[transition-state theory on rev-vdW-DF2//r2SCAN+rVV10] a-Si3N4 with 4.3 NH2/nm² and 4.3 NH/nm², tricarbonyl(2,3-dimethylbutadiene)ruthenium adsorbed on a full inhibitor layer of acetic acid (bound by AcOH + NH2* → C2H3O2* + NH3; 4.3 per nm²), less one molecule per cell,, A = 1.16 nm², P = 10 Pa (remark: not checked against measurements; one patch of a glass that a learned potential made; the slab has a lower form; with estimated vibrations): log10 θeq of the intact molecule at 250 °C, neglecting reactions = -8.8
[RPBE ΔSCF on r2SCAN+rVV10 geometries] gaseous aluminium trifluoride (AlF3), F atom (bonded to Al; one of 3 alike), isolated molecule (remark: its lab check passed, but lacked some of these elements): F 1s core ionization energy (vacuum-level reference, calibrated using one measured peak) = 692.97 eV, F 1s core-level shift (CLS) from the line of F bound to H in gas-phase HF = -1.34 eV
[harmonic transition-state theory on optB88-vdW//rev-vdW-DF2] Ru(cyclo[CCHCHCHCHCH])(chd)* → Ru(chd)* + cyclo[CCHCHCHCHCH]* on Ru(10-11), chd: 1,3-cyclohexadiene (remark: the same calculation in rev-vdW-DF2 missed its lab check on barriers): log10 of the rate constant of the forward reaction in s⁻¹ at 200 °C = 6.5, log10 of the rate constant of the forward reaction in s⁻¹ at 300 °C = 7.7, log10 of the rate constant of the forward reaction in s⁻¹ at 400 °C = 8.6, base-10 logarithm of the per-site reverse rate constant in s⁻¹ at 300 °C and unit coverages = 6.0
[LDA] N-substituted TiO2 (rutile phase, 2 N replacing O, 1 O vacancy, 16 f.u. cell), most stable of the configurations tested, unstressed, monoclinic Cm, axes as in ideal rutile with a ≤ b (remark: not checked against measurements): unit-cell dimension a = 4.559 Å, b-axis lattice constant = 4.559 Å, lattice parameter c = 2.937 Å, volume per formula unit = 30.52 Å³, maximum absolute deviation of the lattice angles α, β, γ from 90° = 0.8 degrees
[HSE06 ΔSCF on r2SCAN geometries] low-density non-crystalline InGaZnO4 (mass density 5.53 g/cm³), O atom (neighbours Ga at 1.85 Å (which has 4 O), Zn at 2.03 Å (3 O), In at 2.07 Å (5 O); 3.57 Å from the defect) at an O vacancy holding one H (charge +1; as H on metal; the missing O was bonded to 3 In and 1 Zn; nearest metals In at 1.8 Å, In at 2.5 Å, In at 2.8 Å, In at 2.9 Å and Zn at 3.0 Å) (remark: not checked against measurements; a learned potential made the glass; without the cell's charged background, about 0.2 eV higher per unit of positive charge): O 1s binding energy relative to the average for oxygen in the defect-free film = -0.19 eV
[DD-r2SCAN] alpha-quartz silica, pair made of boron incorporated on the silicon sublattice and hydrogen in an interstitial position, net spin moment: 1 μB for charge +1, 0 μB for charge 0 (remark: one vibration describes it poorly; the carrier changes its orbital on the way; from an extrapolated curve; such barriers missed their lab check, and real ones can be far lower): classical h⁺ capture barrier (CCD curve crossing, q_initial = 0) = 0.00 eV
[HSE06 ΔSCF on r2SCAN+rVV10 geometries] pristine (0001) facet of α-phase Al2O3, surface Al atom (bonded to H and 3 O; 0.6 Å above the adsorbate-free surface's top heavy atom) beside reacted AlHMe2 (split into CH3Al (on O), H (on Al) and CH3 (on Al)), adsorbate coverage of 0.73 per nm² (remark: its lab check passed, but had no case like this; other products may be lower): Al 2p3/2 core-level shift with respect to the substrate line = -0.83 eV
[PBEsol on HSE06 geometries] 3C-SiC in F-43m, F on C's site, 3C polytype, charge +2, spin 1/2, about C3v symmetry (remark: probably depends on the cell's size): total spin population on the C atoms = 0.22 electrons, total spin population on the F atoms = 0.04 electrons, total spin population on the Si atoms = 0.74 electrons
[r2SCAN] amorphous InGaZnO_x (In/Ga/Zn molar ratio 4/2/3), O atom (bonded to 2 In and 1 Ga; 3.24 Å from the defect) at interstitial H (charge -1; as a hydroxyl; nearest metals Zn at 2.3 Å, Zn at 2.3 Å, Zn at 2.5 Å, In at 2.7 Å and In at 3.1 Å) (remark: not checked against measurements; a learned potential made the glass; it may ionize in a larger cell; metals trap two of the electrons, and in HSE06 such forms are almost never as stable as charge +1; without the cell's charged background, about 0.2 eV higher per unit of positive charge; with the core hole its sign may differ): O 1s BE shift (initial state only) vs. mean O BE of the defect-free film = 0.14 eV, ΔEB(O 1s, initial state) with respect to the same site in the defect-free cell = -0.15 eV
[optB88-vdW//rev-vdW-DF2] reaction Ir(acac)(CO)2* + O* → Ir(acac)(CO)* + CO2* on Ir(211), acac: acetylacetonate (remark: this method puts whole depositions too far uphill): reaction energy at infinite separation of the adsorbed species = 0.72 eV
[r2SCAN+rVV10] Hf2Si2O5N2 in non-crystalline form, reaction Hf-N + NH3 → Hf-NH2 + H-N of one molecule with one Hf-N bond, one bond chosen as representative, 2.38 Å long, coordination 4 O + 2 N at the attacked Hf and 2 Si + 2 Hf at the leaving N, angles to the bond at that N 94°, 96°, 141° (remark: a learned potential made the glass; other bonds change too; the highest of 2 saddles): ΔZPE‡ relative to the separated gas molecule and glass host = 0.09 eV
[CCSD(T)//PBE0-D3(BJ)] gas-phase reaction W(PF3)3 → W(PF3)2 + PF3: BDE_298 = 285.5 kJ/mol
[RPBE//rev-vdW-DF2] surface reaction Ti(NH2)Br_ads → TiBr_ads + NH2_ads at the N/Ti-terminated (100) surface of TiN (remark: this method puts whole depositions too far uphill): reaction energy at infinite separation of the adsorbed species = 1.73 eV
[LDA on r2SCAN+rVV10 geometries] 180° domain wall on (100) in tetragonal BaTiO3 containing an O vacancy, pseudomorphic to SrTiO3, q = +2, defect coordinates (0, 0.5, 0.5) referred to the non-polar parent structure, defect coverage of one per 65 Å² of wall (remark: not checked against measurements; uncorrected for its images' field, which can attract the wall): trapping energy of the defect at the domain wall, positive if attractive = 0.048 eV, absolute domain-to-domain energy difference of the defect = 0.000 eV
[r2SCAN+rVV10] wurtzite-type Al0.67Sc0.33N with gallium substituted on 16.7% of the cation sites, (0001)-oriented film at +2% biaxial strain, single Al24Sc16Ga8N48 special quasirandom structure, monodomain (remark: not checked against measurements): elastic stiffness constant C11 = 289 GPa, elastic stiffness constant C12 = 137 GPa, elastic stiffness constant C13 = 126 GPa, elastic stiffness constant C33 = 174 GPa, elastic stiffness constant C44 = 110 GPa
[transition-state theory on rev-vdW-DF2//r2SCAN+rVV10] H-terminated Si(100)-(2×1), one H per surface dimer atom, reaction Si-H* + EtOH → Si-OEt* + H2 (EtOH = ethanol), A = 1.18 nm², P = 10 Pa (remark: this method missed its lab check on sticking probabilities; with estimated vibrations): common logarithm of the net per-site reaction rate in s⁻¹ at 150 °C, competition from other reactions ignored = -11.4, common logarithm of the net per-site reaction rate in s⁻¹ at 250 °C, competition from other reactions ignored = -9.1, common logarithm of the net per-site reaction rate in s⁻¹ at 350 °C, competition from other reactions ignored = -7.6, common logarithm of the net per-site reaction rate in s⁻¹ at 450 °C, competition from other reactions ignored = -6.4
[HSE06] intermetallic La5Ni6In11 in Cmmm, r2SCAN-relaxed structure, c < a < b: specific Sharvin conductance, (001) plane = 0.245 ×10¹⁵ S/m², specific Sharvin conductance, (100) plane = 0.104 ×10¹⁵ S/m², specific Sharvin conductance, (010) plane = 0.0981 ×10¹⁵ S/m², specific Sharvin conductance, (110) plane = 0.105 ×10¹⁵ S/m², specific Sharvin conductance, (101) plane = 0.239 ×10¹⁵ S/m², specific Sharvin conductance, (011) plane = 0.238 ×10¹⁵ S/m²
[r2SCAN] amorphous InGaZnO_x (In/Ga/Zn molar ratio 1/1/4), O atom (bonded to 2 Ga and 1 Zn; 2.77 Å from the defect) at an O vacancy holding one H (charge -1; as H on metal; the missing O was bonded to 1 In, 1 Ga and 2 Zn; nearest metals Zn at 1.6 Å, In at 1.6 Å, Zn at 2.1 Å, Zn at 2.4 Å and Ga at 2.9 Å) (remark: not checked against measurements; a learned potential made the glass; it may ionize in a larger cell; metals trap two of the electrons, and in HSE06 such forms are almost never as stable as charge +1; without the cell's charged background, about 0.2 eV higher per unit of positive charge; with the core hole its sign may differ): O 1s BE shift (initial state only) vs. mean O BE of the defect-free film = 0.05 eV, ΔEB(O 1s, initial state) with respect to the same site in the defect-free cell = 0.04 eV
[r2SCAN] amorphous InGaZnO_x (In/Ga/Zn molar ratio 2/1/1), In atom (bonded to 5 O; 3.36 Å from the defect) at interstitial H (charge +1; as a hydroxyl; nearest metals Zn at 2.3 Å, In at 2.6 Å, In at 2.7 Å, In at 2.9 Å and In at 2.9 Å) (remark: not checked against measurements; a learned potential made the glass; without the cell's charged background, about 0.2 eV higher per unit of positive charge; with the core hole its sign may differ): In 1s BE shift (initial state only) vs. mean In BE of the defect-free film = 0.29 eV, ΔEB(In 1s, initial state) with respect to the same site in the defect-free cell = -0.01 eV
[RPBE] nickel, substitutional magnesium impurity (remark: this method missed its lab check): diagonal component of the isotropic elastic dipole tensor, P11 = P22 = P33 (positive for lattice expansion) = 5.5 eV
[DD-PBE0 on HSE06 geometries] ferroelectric orthorhombic hafnium oxide, silicon incorporated on the hafnium sublattice, charge +1, spin 1/2, about C1 symmetry, nucleus: O with 1 Si at 1.78 Å and 2 Hf at 2.48 to 2.72 Å, with the most spin (remark: the electron may be partly the host's own): a_iso(¹⁷O) = -46.8 MHz, ¹⁷O dipolar hyperfine coupling T (A∥ = a_iso + 2T) = -111 MHz, ¹⁷O NQCC = -10.7 MHz, local spin population from Voronoi analysis = 0.709 electrons
[PBEsol on r2SCAN geometries] monoclinic HfO2(001) slab confined between the (001) faces of two Ti3AlC electrodes, model's 2 Hf atoms bonded to six O and one Al in the monoclinic HfO2(001) in a stack (remark: atoms' shifts narrowly missed their lab check; one small model of the interface; the stack's own moments are left out; the shift's zero is unsure by a few tenths of an eV; the frozen core made Hf's shifts 21% too large in test molecules): average initial-state Hf 4f core-level shift relative to the mean binding energy 3–5.5 Å from the metal in monoclinic HfO2(001) = -0.09 eV, lower end of the range of initial-state Hf 4f binding-energy shifts, relative to the line averaged over the region of monoclinic HfO2(001) lying 3 to 5.5 Å from the metal = -0.16 eV, max ΔBE_initial(Hf 4f) vs. the m-HfO2(001) average at 3–5.5 Å from the metal = -0.03 eV
[PBE0-D3(BJ)//ωB97X-D3(BJ)] the gas-phase dissociative ionization e⁻ + WClBr3 → WBr3 + Cl⁺ + 2 e⁻ (remark: not checked against measurements): thermochemical reaction threshold ΔE(0 K) = 16.88 eV
[PBEsol] cluster of 2 Pt atoms on Cu(111), before reaction with the surface (remark: the same calculation in r2SCAN+rVV10 missed its lab check): energy of the heaped or upright form less the flat-lying form = 2.62 eV